vdW-DF3-opt2 run on CSc3Zn (space group Cmcm) finished: ΔE_f = -0.47 eV/atom
r2SCAN+SOC run on AgCaLaMg (space group P4mm) finished: ΔE_f = -0.19 eV/atom